Simulation summary

According to r²SCAN+rVV10//rev-vdW-DF2, the reaction Ru(cymene)(chd)* → Ru(cyclo[CH2CHCHCHCHCH])(cymene)* + H* on Ru(0001) precovered with 5.0 O per nm² (1.59 nm² cell, chd: 1,3-cyclohexadiene, cymene: p-cymene) (remark: the same calculation in rev-vdW-DF2 missed its lab check on clean surfaces' barriers) has an activation energy from the adsorbed reactant of 0.83 eV and a transition-state destabilization relative to the clean surface, both energies referenced to the gas (positive = less stable) of 0.46 eV.
At the r²SCAN+rVV10 level, the band of the antisymmetric deformation of CH3 bonded to C (4 modes per cell) at the reacting site after the step O-AlMe(OiPr)* + H2O → O-Al(OH)(OiPr)* + CH4 (earlier: AlMe2(OiPr) monomer binds at O-H and loses Me as CH4) on amorphous InGaZnO4 with 6.9 OH/nm² (1.2 nm² surface cell) (remark: such values missed their lab check in r2SCAN+rVV10; one small patch, and a learned potential made the glass; the product may have lower forms) shows a mean harmonic wavenumber weighted by IR intensity of 1488 cm-1 and a harmonic wavenumber ν̃ of the deuterated analogue (D instead of H) of 1071 cm-1.
According to r²SCAN+rVV10, the band of the symmetric W-C stretch of C bonded to O and W (mixed with the skeletal bend at C bonded to O and W; one mode per cell) at the reacting site after the step W(CO)6 → W(CO)5* + CO* on Mo(110) with no preadsorbed species (1.1 nm² surface cell) (remark: the product may have lower forms) has an average length of the stretching bonds of 2.035 Å, an interatomic force constant along the bond axis, from the Cartesian Hessian of 8.1 eV/Å² and a weight of the assigned motion in the band of 36 %.
At the PBEsol with a finer k-mesh on r²SCAN+rVV10 geometries level, a shorted metal-ferroelectric-metal structure of Pca2_1 Hf0.5Zr0.5O2(111) with Ru(0001) as top and bottom electrodes (6 cation planes thick, ordered alloy, hcp Ru strained to fit the film, abrupt single-domain model, polarization relative to cubic fluorite, W replacing the metal in the top electrode's first plane, P pointing away from the top interface) (remark: the same calculation in HSE06 missed its lab check) shows an electron Schottky barrier height with polarization pointing away from the interface of 1.32 eV, an electron Schottky barrier height with polarization pointing toward the interface of 1.75 eV, a p-type Schottky barrier with polarisation pointing away from the interface of 2.68 eV and a hole barrier height for polarization directed toward the interface of 2.25 eV.
According to rev-vdW-DF2, the reaction HfH(Cp)* → HfH* + (Cp)* on Hf/N-terminated HfN(100) has a TS Hf···C distance (bond cleavage) of 3.96 Å, a transition-state imaginary-mode wavenumber with immobile slab atoms, sign dropped of 93 cm-1, a net Bader charge on the adsorbate in the activated complex of -0.73 e and a zero-point vibrational energy correction to the forward reaction barrier of -0.04 eV.
According to rev-vdW-DF2//r²SCAN+rVV10, ZrCl4 adsorbed on bare amorphous Al2O3 (coverage 0.90 per nm², intact) (remark: not checked against measurements; one small patch, and a learned potential made the glass; at best metastable, as a reacted form is lower in r2SCAN+rVV10) has an adsorption energy, negative when adsorption is favourable of -2.76 eV.
According to r²SCAN molecular dynamics, one impact of a neutral 15 eV Ar atom on non-crystalline SiO2 with Si-CH3 groups at 4.1 per nm² (incidence angle 0° from the normal, closest approach of the incident line 0.98 Å to H 1.2 Å up and 1.54 Å to H 1.4 Å up from the top, substrate temperature 0 K, depths taken below the uppermost host atom, with negative values above it) (remark: one trajectory, not a mean; a learned potential made the glass) has a nearest-neighbor distance dNN of the projectile at 49.3 fs of 2.12 Å, a nearest-neighbor distance dNN of the projectile at 70.7 fs of 2.09 Å, a nearest-neighbor distance dNN of the projectile at 167.8 fs of 2.39 Å, a nearest-neighbor distance dNN of the projectile at 251.4 fs of 2.40 Å, a nearest-neighbor distance dNN of the projectile at 341.1 fs of 2.55 Å and a nearest-neighbor distance dNN of the projectile at 503.1 fs of 2.43 Å.
According to HSE06 on r²SCAN geometries, an In atom (bonded to 6 O; to 5 O without the defect; 3.37 Å from the defect) at an O vacancy (charge +2; the missing O was bonded to 2 Ga; nearest metals Ga at 2.2 Å, Ga at 2.7 Å, Ga at 2.9 Å, In at 3.4 Å and In at 3.5 Å) in indium gallium oxide (amorphous, 1 In per 2 Ga) (remark: such values missed their lab check, which had only other elements; a learned potential made the glass) has an indium-115 quadrupolar coupling C_Q of 236 MHz.
According to RPBE on r²SCAN geometries, Y on Ni's site in amorphous Ni50Zr50 (mean over sites) (remark: not checked against measurements; a learned potential made the glass; only 1 site gave a value; sites were chosen for an easy hop of the host's atom) has a binding energy to a neighboring Ni vacancy (positive = attractive) of 0.12 eV and a vacancy exchange barrier with a neighboring Ni vacancy of 0.14 eV.
At the HSE06 level, an Os_{Zn} center in zinc(II) oxide (spin-polarized, total moment 2 μB at charge state +2 and 3 μB at charge state +1, not the lowest-energy structure but a metastable one at charge state +2) (remark: a lower electronic state was found; the spin is unsure; such energies were too low in their lab check) shows a vertical electron photoionization energy of the defect in charge state +1 of 1.65 eV and an Eem^vert (h⁺ capture, initial q = +1) of 0.89 eV.
According to r²SCAN+rVV10, a free-standing (101) slab of tetragonal (P42/nmc) Hf0.5Zr0.5O2 with 6 cation layers (indexed on a 3.6 × 3.6 × 5.2 Å cell, Hf and Zr in alternate planes, with 2 H2O taken up on each face, doped with 1 Ti for Hf per 45 Å² cell, dopants in the outermost cation layer at the face with the higher vacuum level before doping) (remark: not checked against measurements) has a mean effective coordination number (ECoN) of Ti of 4.1, an average Ti bond length of 1.879 Å, an average net Bader charge per Ti atom of 2.30 e and a mean per-bond change in bond vector at large distances from the dopants of 0.01 Å.
According to PBE0-D3(BJ)//ωB97X-D3(BJ), the reactant complex of the gas-phase abstraction Ru(EtCp)2 + F → Ru(cyclo[C(CH2CH2)CHCHCHCH])(EtCp) + HF (doublet) (remark: not checked against measurements) has an enthalpy change from the free reactants at 298 K of -160.7 kJ/mol.
At the rev-vdW-DF2 level, SiHI2* on NiSi2(111) (Si-terminated) with 15.6 Ni per nm² pre-adsorbed (supercell area of 1.15 nm²) (remark: this method missed its lab check on clean surfaces) shows a formation energy E_f with respect to gaseous HI, SiH4 and H2 of -3.97 eV and a change in adsorption energy relative to the clean surface (positive = weaker binding) of -1.50 eV.
According to r²SCAN-D4/SMD//B3LYP-D4, Si-Si bond cleavage in SiH2(SiH3)-SiH3 (a cluster model of silicon) by HF2⁻ in aqueous solution (no extra explicit waters, [etchant] = 1 mol/L, by an associative mechanism) (remark: this method missed its lab check; with so few waters the separated reactants lie too high, so the etchant seems too reactive) has a ΔG of the reactant complex vs. separated reactants (25 °C) of 23.1 kJ/mol, a G(TS1) − G(separated reactants) for Si–F formation at 25 °C of 74.4 kJ/mol, a Gibbs energy change from the separated reactants to the first intermediate (adduct) at 25 °C of 45.4 kJ/mol, a relative free energy of the bond-cleaved second intermediate bearing a new group on its center (25 °C, sum of isolated reactants set to zero) of 76.0 kJ/mol and a Gibbs free energy change from the separated reactants to the product complex at 25 °C of -66.1 kJ/mol.
At the RPBE//r²SCAN+rVV10 level, the reaction HF(g) → F(surface) + 1/2 H2(g) on F-covered W(100) at a coverage of 15.0 F atoms/nm², starting from the clean surface (0.80 nm² supercell) (remark: r2SCAN+rVV10 missed its lab check; r2SCAN+rVV10's magnetism here may be an artefact) shows a mean ΔE_rxn from zero up to this coverage of -1.09 eV.
At the HSE06 level, Ba on Hf's site next to Ta on Hf's site in monoclinic HfO2 [P21/c] (charge 0, spin 1/2, about C1 symmetry, nucleus: Hf with 7 O at 2.00 to 2.77 Å, 2.77 Å from the atom with the most spin) (remark: this charge is never the stable one; the isotropic part lacks core polarization) shows an isotropic hyperfine coupling constant of ¹⁷⁷Hf of -15.1 MHz and a dipolar ¹⁷⁷Hf hyperfine coupling constant T (A∥ = a_iso + 2T) of 0.33 MHz.